r2SCAN meta-GGA gives the 119Sn Mössbauer spectrum of Sr2HfSnO6 (space group P21/c) a δ_IS (Sn, rel. to CaSnO₃ or SnO₂) of 0.03 mm/s, a quadrupolar splitting for Sn of -0.06 mm/s, a principal component of the electric field gradient at the tin site of 0.73 ×10²¹ V/m² and a Sn quadrupolar asymmetry parameter η_Q of 0.37.
r2SCAN+rVV10 gives C₁₉H₁₅F₃N₂ (space group No. 2) an electron effective mass m_n* (density of states) of 5.7 m_0, an effective density of states in the conduction band at 300 K of 3.4e+20 cm^-3, a ΔE to next CB of 0.01 eV, a hole effective mass of 8.5 m_0, a hole density-of-states effective mass of 6.7 m_0 and a N_v at 300 K of 4.4e+20 cm^-3.
r2SCAN meta-GGA gives La2Ag3InGa4 (space group P-4m2) an Ag–Ga nearest-neighbor distance of 2.52 angstrom, an In–Ga nearest-neighbor distance of 2.74 angstrom and a La–Ga nearest-neighbor distance of 3.37 angstrom.
r2SCAN meta-GGA predicts that IrAu₅Zn₆ (space group No. 12) has an Ir 5d orbital occupancy per atom of 8.6, a centroid of the occupied Ir 5d PDOS (E_F = 0) of -2.55 eV, an Au 5d orbital occupancy per atom of 9.8, a centroid of the occupied Au 5d PDOS (E_F = 0) of -5.22 eV, a Zn 3d orbital occupancy per atom of 10 and a centroid of the occupied Zn 3d PDOS (E_F = 0) of -7.83 eV.
r2SCAN meta-GGA predicts that Ag₂Au₂Ga (space group No. 63) has a Ga 4p orbital occupancy per atom of 2.4 and a centroid of the occupied Ga 4p PDOS (E_F = 0) of -3.80 eV.
r2SCAN+rVV10 predicts that Ti₂SbSe₆ (space group No. 12) has a total magnetic moment per atom of 0.00 Bohr magnetons per atom.
r2SCAN+rVV10 shifted to the HSE06 gap predicts that TlAgZrCl6 (space group P-31c) has a lowest photon energy with direct absorption coefficient α_dir ≥ 1 μm⁻¹ of 3.58 eV, a calculated onset–gap separation (E_onset − E_gap) of 0.17 eV, a lowest photon energy with direct absorption coefficient α_dir ≥ 10 μm⁻¹ of 3.70 eV, a direct contribution to the absorption coefficient at 589 nm of 0.00 per μm and a η_max of an ideal 0.5 μm thick solar cell (direct transitions only) of 0.9 %.
r2SCAN+rVV10 gives C4H12Cl4S2Zr (space group Cc) an energy offset between the first and second valence bands of 0.00 eV.
HSE06 hybrid DFT gives CrRu₃ (space group No. 44) a calculated E_g of 0.00 eV.
r2SCAN meta-GGA predicts that Hf₄RuRh₃ (space group No. 139) has an atomic volume of 17.1 A^3/atom.
r2SCAN+U shifted to the HSE06 gap gives (VO)₂P₂O₇ (space group No. 60) a lowest photon energy with direct absorption coefficient α_dir ≥ 1 μm⁻¹ of 3.75 eV, a calculated onset–gap separation (E_onset − E_gap) of 0.15 eV, a lowest photon energy with direct absorption coefficient α_dir ≥ 10 μm⁻¹ of 5.29 eV, a direct contribution to the absorption coefficient at 589 nm of 0.00 per μm and a η_max of an ideal 0.5 μm thick solar cell (direct transitions only) of 0.4 %.
r2SCAN meta-GGA predicts that Yb₂MgRuO₆ (space group No. 148) has a Ru–O nearest-neighbor distance of 1.96 angstrom, a Mg–O nearest-neighbor distance of 2.06 angstrom and an Yb–O nearest-neighbor distance of 2.22 angstrom.
r2SCAN+rVV10 predicts that zero-dimensional perovskite Cs₄SnBr₆ has a first-order pressure coefficient of the electronic gap of -78.3 meV/GPa, a calculated hydrostatic deformation potential of the gap (dE_g/dlnV) of 1.13 eV, a calculated volume deformation potential of the minimum direct band gap of 1.01 eV and a bulk modulus of 14.5 GPa.
r2SCAN meta-GGA predicts that BaCaGa₄ (space group No. 44) has a Ba 5p orbital occupancy per atom of 5.9, a centroid of the occupied Ba 5p PDOS (E_F = 0) of -13.91 eV, a Ga 4s orbital occupancy per atom of 1.2, a centroid of the occupied Ga 4s PDOS (E_F = 0) of -6.51 eV, a Ga 4p orbital occupancy per atom of 2.5 and a centroid of the occupied Ga 4p PDOS (E_F = 0) of -2.81 eV.
r2SCAN meta-GGA gives Nb₂BeGe (space group No. 11) an average Nb Bader charge of 0.72 e, an average Be Bader charge of 0.47 e and an average Ge Bader charge of -1.91 e.
r2SCAN+rVV10 gives SrSe₂ (space group No. 15) a hole mass along the a-axis of 0.58 m_0, an effective hole mass parallel to b of 1.4 m_0 and a hole effective mass perpendicular to the ab plane of 5.8 m_0.